Computed values

hydrogenated amorphous silicon carbonitride (SiCN:H) with 39% H (modelled as Si36N22C28H54), reaction Si-C + HCl → Si-Cl + H-C of one molecule with one Si-C bond, at one 1.89 Å bond picked for a low transition state and for a low product, with the attacked Si bonded to 1 H, 1 N and 2 C, and the leaving C to 1 H and 3 Si at angles of 90°, 110° and 146° to the bond by r2SCAN on r2SCAN+rVV10 geometries (remark: the same calculation in r2SCAN+rVV10 missed its lab check on reaction energies; the glass is a bond-switching model) -> reaction energy ΔE referenced to the isolated molecule and the bare glass, negative if favorable -1.91 eV
decomposition of adsorbed CHNH to adsorbed CH and adsorbed NH on the Cu(111) surface by r2SCAN+rVV10//rev-vdW-DF2 (remark: not checked against measurements) -> energy change of the surface reaction, each species adsorbed on its own 0.63 eV
dissociation of adsorbed NH2N into adsorbed NHN and H on Rh(111) by r2SCAN+rVV10//rev-vdW-DF2 (remark: not checked against measurements; the slab's lower magnetic state isn't used) -> energy change of the surface reaction, each species adsorbed on its own 0.08 eV
SiHOCH(CH3)2* decomposition to SiOCH(CH3)2* + H* on the Si termination of C49-TiSi2(021) in the a < c < b cell setting by optB88-vdW//rev-vdW-DF2 (remark: not checked against measurements; the surface itself rearranges) -> energy change of the surface reaction, each species adsorbed on its own -0.42 eV
SiClN(C(CH3)(NCH(CH3)2))(CH(CH3)2)* → iPr-amd* + SiCl* on the Co/Si-terminated CoSi2(110) surface, iPr-amd: N,N'-diisopropylacetamidinate by r2SCAN+rVV10//rev-vdW-DF2 (remark: not checked against measurements) -> energy change of the surface reaction, each species adsorbed on its own -0.76 eV
cyclo[CCCH2CH2CCCH2CH]_ads → cyclo[CCCH2CH2CCCHCH]_ads + H_ads at the ruthenium (0001) surface by r2SCAN+rVV10//rev-vdW-DF2 (remark: not checked against measurements) -> energy change of the surface reaction, each species adsorbed on its own -0.31 eV
the reaction Ta(NH)Br4* → TaNBr4* + H* on N-terminated ε-TaN(10-11) by RPBE//rev-vdW-DF2 (remark: this method puts whole depositions too far uphill) -> energy change of the surface reaction, each species adsorbed on its own -0.90 eV
surface reaction H2O(ads) + Cl(ads) → HCl(ads) + OH(ads) on Mo(110) by RPBE//rev-vdW-DF2 (remark: not checked against measurements) -> energy change of the surface reaction, each species adsorbed on its own 1.10 eV
aminated m-HfO2(001) with 3.8 bridging NH2/nm² and 3.8 bridging OH/nm², reaction NH2* + aniline → NHPh* + NH3, 1.06 nm² periodic slab model by optB88-vdW//r2SCAN+rVV10 (remark: not checked against measurements; the slab has a lower form) -> reaction energy to the adsorbed products, relative to the separated reactants -0.23 eV, overall energy change of reaction from isolated reactants to isolated products 0.06 eV, energy of desorption of the volatile product 0.29 eV
fully strained Si0.5Ge0.5(001)-(2×1) on the Si lattice, H-covered, in-plane strain −2.0%, reaction H(g) + H* → H2(g) (abstraction by a radical) at a surface Si atom, 2.36 nm² simulation cell by HSE06-D3(BJ)//r2SCAN+rVV10 (remark: not checked against measurements; one random arrangement of the alloy) -> reaction energy after desorption of the gaseous product, relative to the separated reactants -1.07 eV, E_rxn with the gaseous product still adsorbed, relative to the separated reactants -1.12 eV, energy required to desorb the gaseous product 0.05 eV
methylated amorphous SiO2 (a model of SiOCH), with 2.8 Si-CH3 and 1.4 OH per nm², reaction [C2H3O2]* + Ru(dmpd)2 → dmpd* + [C2H3O2]Ru(dmpd) (Ru(dmpd)2 = bis(2,4-dimethylpentadienyl)ruthenium) at a full inhibitor layer of acetic acid (bound by AcOH + OH* → C2H3O2* + H2O; 0.7 per nm²), 1.45 nm² cell by ωB97M-V//r2SCAN+rVV10 (remark: not checked against measurements; one patch of a glass that a learned potential made; the slab may have a lower form) -> overall energy change of reaction from isolated reactants to isolated products 1.55 eV
glassy La2O3, reaction La-O + HF → La-F + H-O of one molecule with one La-O bond, averaged over 3 representative bonds by r2SCAN+rVV10 (remark: this method missed its lab check on reaction energies; a learned potential made the glass; the search is unsure in glasses with a metal; at some sites the attacked bond doesn't fully break) -> reaction energy ΔE referenced to the isolated molecule and the bare glass, negative if favorable -1.56 eV
4H-SiC(0001), with one H on each top Si atom, etch step (*C)2SiF2 + HF(g) + H2O(g) → (*C)SiF3 + *CH + H2O(g) (HF breaking the Si-C back bond, with H2O as the proton's relay; once the site has reacted with 1 HF), 0.98 nm² cell by RPBE//r2SCAN+rVV10 (remark: not checked against measurements; on the hexagonally stacked one of this polytype's two terraces; other bonds change too) -> relative energy of the separated products (separated reactants = 0) -0.49 eV, energy of reaction from infinitely separated reactants to surface-bound products prior to desorption -0.48 eV, E_des of the gaseous product -0.01 eV
surface reaction CH2CCH2(a) → CH2C(a) + CH2(a) over Si-terminated IrSi(011) (axes b < a < c) by rev-vdW-DF2 (remark: not checked against measurements) -> energy change of the surface reaction, each species adsorbed on its own 0.40 eV
clean Cu2O(111) surface, ligand transfer O* + NbF5 → O-NbF4* + F*, which hands F to a top Cu atom (originally bonded to 1 O), in-plane supercell area: 1.24 nm2 by r2SCAN+rVV10 (remark: not checked against measurements; other bonds change too) -> energy change of reaction from isolated reactants to product, best site found -2.02 eV
dissociation of adsorbed SiClI2 into SiI2* and Cl* on Si-terminated t-WSi2(112) (tetragonal) by r2SCAN+rVV10//rev-vdW-DF2 (remark: not checked against measurements; a pose with a barely broken bond is lower) -> energy change of the surface reaction, each species adsorbed on its own -0.59 eV
the reaction AlH(CH2CHCH2)* → Al(CH2CHCH2)* + H* on Al/Ir-terminated IrAl(110) by rev-vdW-DF2 (remark: this method puts whole depositions too far uphill) -> energy change of the surface reaction, each species adsorbed on its own -0.16 eV
bare W(110), reaction pyrrole → NC4H4* + H* (by N-H scission), 1.13 nm² cell by RPBE//r2SCAN+rVV10 (remark: not checked against measurements) -> reaction energy to the adsorbed products, relative to the separated reactants -1.21 eV
hydrogen-terminated Si(001)-2×1 surface with SB steps in the rebonded configuration, reaction SiHCl(g) + H* → SiH2Cl* (insertion in a surface bond) at a surface Si atom that is rebonded to a step, 4.73 nm² simulation cell by rev-vdW-DF2//r2SCAN+rVV10 (remark: not checked against measurements; other bonds change too; the product isn't quite the equation's) -> energy of reaction, from isolated reactants to product -0.82 eV
the reaction Cu(Me-amd)* + H* → Cu* + HMe-amd* on Al-terminated θ-CuAl2(001), HMe-amd: N,N'-dimethylacetamidine, Me-amd: N,N'-dimethylacetamidinate by RPBE//rev-vdW-DF2 (remark: this method puts whole depositions too far uphill; the surface itself rearranges) -> energy change of the surface reaction, each species adsorbed on its own 0.34 eV
amorphous Si3N4 with 4.3×10¹⁴ cm⁻² NH2 and 4.3×10¹⁴ cm⁻² NH, reaction N-H* + MoCp2H2 → N-MoH(C5H5)2* + H2 (MoCp2H2 = bis(cyclopentadienyl)dihydridomolybdenum), 1.16 nm² periodic slab model by ωB97M-V//r2SCAN+rVV10 (remark: not checked against measurements; its edge-sharing tetrahedra may be unusually reactive; one patch of a glass that a learned potential made; the slab has a lower form) -> reaction energy to the adsorbed products, relative to the separated reactants -0.05 eV, overall energy change of reaction from isolated reactants to isolated products 0.09 eV, reaction energy between isolated reactants and isolated products, surface annealed -0.08 eV, energy of desorption of the volatile product 0.14 eV
surface reaction NH3(ads) + O(ads) → NH2(ads) + OH(ads) on Co(0001) by rev-vdW-DF2 (remark: not checked against measurements) -> energy change of the surface reaction, each species adsorbed on its own 0.24 eV
reaction Mo((CH3)3CN)2(N(CH3)2)* → Mo((CH3)3CN)2* + N(CH3)2* on Si-terminated Mo3Si(110) by optB88-vdW//rev-vdW-DF2 (remark: this method puts whole depositions too far uphill) -> energy change of the surface reaction, each species adsorbed on its own -0.53 eV
MoO(NH3)(OH)*-to-MoO(H2O)(NH2)* conversion on Mo/N-terminated beta-Mo2N(001) by optB88-vdW//rev-vdW-DF2 (remark: this method puts whole depositions too far uphill) -> energy change of the surface reaction, each species adsorbed on its own 0.47 eV